Computed values

We ran r²SCAN+D3(BJ)-ATM on stannite Cu2CdSiTe4 (I-42m) (+1% biaxial strain in the (110) plane) and found that its volume per atom is 27.9 A^3/atom.
When MgCo3Al2 intermetallic (P4/mmm) is calculated with AM05, the formation enthalpy is -0.35 eV atom⁻¹.
We ran r²SCAN on the strontium calcium zinc phosphide SrCa2Zn2P4 (C2/m) and found that its average distance from Sr to its 6 nearest neighbors is 3.010 angstrom and its average distance from Ca to its 6 nearest neighbors is 3.028 angstrom.
When the scandium yttrium gallium nitride Sc2YGaN4 (R3m) is calculated with r²SCAN+D3(BJ), the volume per atom is 11.5 A^3/atom.
We ran HSE on BeCd3S4 (P-43m) and found that its computed electronic band gap is 2.60 eV.
We ran PET-OMat-S (machine-learned potential) on the lead tin selenide Pb3SnSe4 (P4/mmm) (remark: without LO-TO splitting) and found that its ω_max(Γ) is 135 cm^-1.
When Th2N2Se (P-3m1) (-2% uniaxial strain along [1-100]) is calculated with r²SCAN, the volume per atom is 20.2 A^3/atom.
When Ca2MgZnGa4Al2 (C222) is calculated with GGA-PBEsol, the B0 is 62 GPa.
When the potassium zinc arsenide KZnAs (P63/mmc) is calculated with r²SCAN, the computed min. direct gap is 0.843 eV.
We ran r²SCAN on GdInAl3 intermetallic (I4mm) (remark: not the ground state) and found that its volume per atom is 21.5 A^3/atom.
When the rubidium manganese lead sulfide Rb2MnPbS4 (I-42m) is calculated with r²SCAN+rVV10 (remark: not the ground state; doubtful: it includes the strain energy of another functional's geometry), the formation enthalpy is -1.01 eV atom⁻¹.
We ran GGA-PBEsol on Lu4CS2 (Cmmm) and found that its B0 is 92 GPa.
When the titanium tantalum germanide TiTaGe (I4/mmm) is calculated with HSE, the formation enthalpy is -0.54 eV atom⁻¹.
When Sb3GaN4 (P3m1) is calculated with MACE-MPA-0 (machine-learned potential) (remark: without LO-TO splitting), the ω_max(Γ) is 607 cm^-1.
When HfTaCSb (P63mc) is calculated with PET-OMat-S (machine-learned potential) (remark: without LO-TO splitting), the ω_max(Γ) is 574 cm^-1.
When the scandium gold sulfide ScAuS2 (P3m1) is calculated with r²SCANh (remark: doubtful: it includes the strain energy of another functional's geometry), the relative energy vs. the R-3m polymorph is 165.6 meV/atom.